{"formula": "α-Al2O3", "sg": "R-3c", "case": "La on Al's site next to a vacancy of O, charge -1, spin 1/2, about C1 symmetry, nucleus: La with 9 O at 2.21 to 3.03 Å, part of the defect and with the most spin", "xc": "PBEsol on HSE06 geometries", "remark": "hardly checked against measurements for such a metal; the orbital term is left out, and may be large; the isotropic part lacks core polarization", "A_iso(¹³⁹La) [MHz]": -3.55, "anisotropic ¹³⁹La hyperfine coupling constant b (A∥ = a + 2b) [MHz]": 28.8}
{"formula": "HCOOH* → HCOO* + H* on Ir(211) precovered with 1.8 CH2CHCH2/nm²", "case": "1.09 nm² cell", "xc": "harmonic transition-state theory on optB88-vdW//rev-vdW-DF2", "remark": "the same calculation in rev-vdW-DF2 missed its lab check on clean surfaces' barriers; the barrier may be too low, as DFT didn't follow the whole path", "200 °C forward rate constant, log10(k/s⁻¹)": 12.2, "300 °C forward rate constant, log10(k/s⁻¹)": 12.5, "400 °C forward rate constant, log10(k/s⁻¹)": 12.7, "log10 k_b (s⁻¹ per site, unit coverages) at 300 °C": 1.6}
{"formula": "4H-SiC", "case": "complex of vanadium on the Si site and the C self-interstitial, 4H polytype, charge 0, spin 1/2, on the quasi-cubic site of Si, about Cs symmetry, nucleus: V with 5 C at 1.87 to 2.04 Å, part of the defect and with the most spin", "xc": "DD-PBE0 on HSE06 geometries", "remark": "transition-metal guests' couplings missed their lab check; the orbital term is left out, and may be large", "isotropic part of the ⁵¹V A tensor [MHz]": -56.0, "vanadium-51 axial hyperfine parameter b (with A∥ = a + 2b) [MHz]": -53.7}
{"formula": "Ga_i near the a-HfO2/a-InGaZn4O7 interface", "case": "0.1 Å into the amorphous HfO2 from interface 2, bonded to 5 O at charge +3, bonded to 5 O at charge +1, Fermi level at the VBM of amorphous InGaZn4O7, against α-Ga", "xc": "r²SCAN", "remark": "one site in one model; not checked against measurements", "ΔE_f, charge state +3 [eV]": -6.42, "ΔE_f, charge state +2 [eV]": -3.28, "ΔE_f, charge state +1 [eV]": -1.99}
{"formula": "indium gallium oxide (amorphous, 3 In per 1 Ga)", "case": "In atom (with a share of the trapped electrons; neighbours O at 2.10, 2.25, 2.26 and 2.44 Å; nearest metal In at 3.04 Å; 1.68 Å from the defect) at an O vacancy (charge 0; the missing O was bonded to 4 In; nearest metals In at 1.7 Å, In at 2.3 Å, In at 2.6 Å, In at 2.7 Å and Ga at 2.9 Å)", "xc": "LAK on r²SCAN geometries", "remark": "such values missed their lab check, which had only other elements; a learned potential made the glass; it may ionize in a larger cell; the sign means little, as η is near 1", "¹¹⁵In quadrupolar coupling constant C_Q [MHz]": 222, "η (EFG)": 0.78}
{"formula": "α-quartz SiO2", "sg": "P3_221, trigonal", "case": "Al–Sn defect pair (Al_Si–Sn_Si), net spin 2 μB at charge +1 and 1 μB at charge 0, in a metastable form at charge 0", "xc": "HISS", "remark": "from an extrapolated curve; such values missed their lab check", "Franck–Condon relaxation energy in charge state +1 after a vertical transition from charge state 0 [eV]": 1.35, "mean number of phonons emitted (Huang–Rhys factor) on relaxing in charge state +1 from the charge 0 geometry": 39}
{"formula": "InP", "sg": "F-43m, cubic", "case": "Ge substituting for P at the In core of a 90° Shockley partial, Burgers vector 1/6⟨112⟩, line along ⟨110⟩, glide plane (111), core structure: glide set, with the double-period reconstruction, one defect per 16.7 Å of line", "xc": "r²SCAN", "remark": "this method missed its lab check in Si", "E_b to the dislocation (q = 0, E_b > 0 attractive) [eV]": 0.88}
{"formula": "the reaction MoF6(g) + 7 Si2Cl6(g) → MoSi2(s) + 21/2 SiCl4(g) + 3/2 SiF4(g)", "xc": "RPBE//rev-vdW-DF2", "remark": "this method missed its lab check, putting depositions too far uphill", "ΔE_elec of reaction [eV]": -8.00, "Gibbs reaction energy at 200 °C, all gases at 1 bar each [eV]": -10.11, "Gibbs reaction energy at 300 °C, all gases at 1 bar each [eV]": -10.50, "Gibbs reaction energy at 400 °C, all gases at 1 bar each [eV]": -10.87}